HSE06 gives TlCdRhCl$_6$ (space group P312, no. 149) a formation energy of -1.1 eV/atom.